DFT results

* trigonal CuInTe$_2$(11$\bar{2}$0) surface (P3m1, #156), film 8.8 angstroms in thickness: RPBE electron affinity χ 4.15 eV
* defect chalcopyrite ZnGa2S4 (I-4), Al substituting for Zn, 1 in 5: PBEsol ΔE$_{sub}$ 0.92 eV
* AuInSn2, (110) film, about 7 Å thick (on the ordered crystal's own axes): PBEsol electron work function 4.19 eV
* hexagonal CaHCl(11$\bar{2}$0) surface (P6$_3$/mmc, #194), film 5.8 angstroms in thickness: HSE06@PBE IP 5.29 eV